Computed values

When the (100) surface of Co in Fm-3m, No. 225 (without surface reconstruction) is calculated with PBEsol (remark: not checked against measurements), the surface energy γ is 2.94 J/m2. Experiment gives Co (Fm-3m) a mean surface energy of 2.282 J/m² (high temperature, near melting point).
We ran PBEsol on r²SCAN+rVV10 geometries on a free-standing (100) film of 6 cation layers cut from θ (C2/m) Al2O3 (indexed on a 11.8 × 2.9 × 5.6 Å cell, 2×1 cell, with 1 × (3 O replaced by 2 N) on each face per 33 Å² cell) (remark: not checked against measurements) and found that its surface energy γ (mean of both faces, relative to the crystal and free NH3 and H2O at 0 K) is 4.13 J/m2, its formation energy relative to the bulk α (corundum, R-3c) phase and gas-phase NH3 and H2O at 0 K is 795.0 meV per cation, its energy of the parent crystal relative to bulk α (corundum, R-3c) is 94.7 meV per cation, its net energy cost per swap of 3 O in the bare film for 2 N, supplied by NH3 with loss of H2O (negative if downhill) is 6.918 eV and its abs. face-to-face vacuum-level offset is 0.00 eV.
We ran PBEsol on the (701) surface of W in Im-3m, No. 229 (miscut from (100), without reconstruction) (remark: not checked against measurements) and found that its surface energy γ is 4.30 J/m2. Measurements on W (bcc, Im-3m) find a mean surface energy of 2.8 J/m².
When a freestanding (001)-oriented monoclinic Hf0.5Zr0.5O2 (P21/c) thin film with a thickness of 6 cation layers (Hf and Zr on alternating planes, each surface covered with 4 H2O per 27 Å² cell) is calculated with one-shot HSE06 on r²SCAN+rVV10 orbitals and geometries (remark: the same calculation in r2SCAN+rVV10 missed its lab check), the surface energy γ (mean of both faces, relative to the crystal and free H2O at 0 K) is -0.67 J/m2.
When an isolated slab of 6 cation layers cleaved from bulk brookite TiO2 parallel to (010) (indexing cell 9.2 Å × 5.4 Å × 5.1 Å, H2O uptake of 2 per 47 Å² per side) is calculated with r²SCAN on r²SCAN+rVV10 geometries (remark: the same calculation in r2SCAN+rVV10 missed its lab check), the surface energy γ (mean of both faces, relative to the crystal and free H2O at 0 K) is 0.23 J/m2 and the E_ads per H2O on the clean slab (negative if exothermic) is -1.215 eV.
We ran r²SCAN+rVV10 on rescaled PBEsol geometries on the (112) surface of Pt in Fm-3m (unreconstructed, vicinal to (111)) (remark: not checked against measurements) and found that its surface energy γ is 2.23 J/m2. In the lab, Pt (Fm-3m) shows a mean surface energy of 2.28 J/m² (polycrystal).
When a free-standing (010) film of 2 cation layers cut from polar orthorhombic (Pca21) HfO2 (polar axis c, with 2 × (O replaced by 2 F) on each face per 26 Å² cell) is calculated with r²SCAN+rVV10 (remark: not checked against measurements; it may have no barrier to the lower form; only metastable), the surface energy γ (mean of both faces, relative to the crystal and free HF and H2O at 0 K) is -0.86 J/m2, the energy with respect to the bulk monoclinic (P21/c) phase and isolated HF and H2O molecules at 0 K is -660.7 meV per cation and the ΔE above the lowest-energy configuration found for the same film is 484 meV per cation.
When free-standing GeO2 in the rutile structure (P42/mnm, (001) slab, thickness = 10 cation layers) ((2×2) cell, 8 H2O(ads)/78 Å² on each side) is calculated with r²SCAN+rVV10 (remark: this method missed its lab check), the surface energy γ (mean of both faces, relative to the crystal and free H2O at 0 K) is -0.43 J/m2 and the E_ads per H2O on the clean slab (negative if exothermic) is -1.813 eV.
When a Pbcn ZrO2 (011) slab in vacuum (12 cation layers) (Miller indices referred to a 5.0 × 5.6 × 5.2 Å cell, clean surface) is calculated with one-shot HSE06 on r²SCAN+rVV10 orbitals and geometries (remark: not checked against measurements; the Pbcn crystal isn't quite a minimum; it may have no barrier to the lower form; only metastable), the surface energy γ (mean of both faces) is 1.57 J/m2.